CsScCdCl$_6$ in P312, #149, V$_\text{Cl}^{0}$, 27-atom cell, from the pure elements
functional: r²SCAN+D3(BJ)
remark: doubtful: the cell's symmetry or starting geometry may have kept it from a lower structure
formation energy: 4.23 eV

LaIrSn in P31m, As substituting for Sn, 1 in 9
functional: r2SCAN meta-GGA
substitution energy: -0.19 eV

Ag$_2$CdSiSe$_4$ in I-42m, #121
functional: B3LYP
calculated widest gap near the Fermi level: 1.658 eV
calculated gap between filled and empty levels: 1.658 eV

Cs$_2$GeF$_2$Br$_2$Cl$_2$ in Fmmm, #69
functional: GGA-PBEsol
formation energy: -1.85 eV/atom

LiCNS in Pnma, #62, C$_\text{S}^{0}$, 32-atom cell
functional: evGW0@r²SCAN
remark: doubtful
calculated widest gap near the Fermi level: 4.166 eV

NbWCo$_6$ in P-6m2, #187, Fe$_\text{Co}$ (site 1 of 2), 1 in 18
functional: HSE06 hybrid DFT
remark: doubtful: it includes the strain energy of another functional's geometry
substitution energy: 0.72 eV

scandium tantalate (ScTaO$_4$) in P2/m, #10, V$_\text{Ta}^{0}$, 24-atom cell, from the pure elements
functional: r²SCAN+D3(BJ)
remark: doubtful: the cell, or its vacuum, may be too small for this result
formation energy: 14.17 eV

In$_2$Ga$_5$Sb$_7$ in Cm, #8, Si$_\text{Sb}$ (site 3 of 7), 1 in 21
functional: HSE06 hybrid DFT
calculated widest gap near the Fermi level: 0.240 eV
calculated gap between filled and empty levels: 0.000 eV

ordered Sn$_{0.75}$Si$_{0.25}$O$_2$ in P3, #143
functional: r²SCAN-L
remark: doubtful
hole mass (harmonic mean over directions): 4.287 m_e

RuCo$_2$Ni (11-20) in R3m, #160, 5.1 Å film
functional: GGA-PBEsol
work function: 4.56 eV

BaCuAs in P6$_3$/mmc, #194, V$_\text{As}^{0}$, 24-atom cell, from the pure elements
functional: r²SCAN+SOC
formation energy: 3.82 eV

Co$_2$PdAl$_3$ (110) in P4/mmm, #123, 5.9 Å film
functional: GGA-PBEsol
work function: 4.84 eV

ordered Sr$_{0.5}$Ca$_{1.5}$Ge (110) in Pmc2$_1$, #26, 12.8 Å film
functional: r²SCAN+rVV10
electron affinity: 2.11 eV

InGa$_3$P$_2$As$_2$ in P3m1, #156, P$_\text{As}^{0}$ (next to 4 Ga), 32-atom cell, from the pure elements
functional: HSE06 hybrid DFT
remark: doubtful: it includes the strain energy of another functional's geometry
formation energy: -0.02 eV

SrPtAl$_2$Si in I4mm, #107
functional: rSCAN
density of states within about 0.4 eV of the Fermi level: 0.320 states/eV per atom

Ag$_5$Cu$_3$ in P4/mmm, #123, Au$_\text{Ag}$ (site 2 of 3), 1 in 20
functional: SevenNet-l3i5 (machine-learned potential)
substitution energy: -0.25 eV

tavorite LiFeSO4F in P-1
functional: r²SCAN+rVV10
largest spin moment on one atom: 3.540 μB

AuAg$_5$Zn$_6$ (010) in Cmmm, #65, 13.1 Å film
functional: r2SCAN meta-GGA
surface energy: 0.97 J/m2

Mg$_4$RhAg in P4/mmm, #123
functional: r2SCAN meta-GGA
lattice constant a: 3.245 Å
lattice constant c: 10.20 Å

Ba2As in Fm-3m, (110) surface, 13.6 Å film
functional: r2SCAN meta-GGA
mean distance to the nearest neighbour: 3.349 Å
distance between the film's outermost nuclei: 11.18 Å
shortest distance between two atoms: 3.330 Å

MgZnGa$_2$Al$_2$O$_8$ in Imm2, #44
functional: G0W0+BSE
refractive index at 589 nm with excitons: 1.837

Ba$_2$AuP (11-20) in R-3m, #166, 18.5 Å film
functional: MACE-MPA-0 (machine-learned potential)
surface energy: 0.53 J/m2

AlB2P2As in I-4m2, (100) surface, 5.2 Å film
functional: GGA-PBEsol
remark: doubtful: the cell's symmetry or starting geometry may have kept it from a lower structure
surface energy: 1.30 J/m2

ordered In$_{0.8}$Ga$_{0.2}$N (100) in Imm2, #44, 6.9 Å film
functional: DFT-LDA
electron affinity: 4.88 eV